Computed values

Task: estimate the HSE06 hybrid DFT result for In on Sn's site next to In on Sn's site in rutile SnO2 (space group P42/mnm) (in its lowest form at each charge) (remark: the supercell may bias an open shell's anisotropy; not checked against measurements).
Answer: P_min (q = 0), lowest principal value of the elastic dipole tensor Pij (P > 0 for expansion) 2.7 eV, second-largest principal component of the elastic dipole tensor for charge state 0 (positive if the defect expands the lattice) 16.7 eV and highest principal component of the elastic dipole tensor, P_max (charge state 0, positive for expansion of the host) 23.4 eV

Task: estimate the r2SCAN+rVV10 result for a 2-atom Pd cluster on α-cristobalite SiO2(101) with 2.4 OSiMe3 and 2.4 OH per nm² (remark: this method missed its lab check; reactions weren't searched for, so a lower one may exist).
Answer: energy of the configuration with broken surface bonds relative to the lowest-energy intact one -0.21 eV